hybrid DFT (HSE06) run on Ge, Ag_Ge center, most stable geometry for each charge state (remark: the spin is unsure) finished: formation energy relative to the unstrained crystal at -2% biaxial strain in the (001) plane, most stable orientation, defect charge +1, Fermi energy at the valence band edge = -184 meV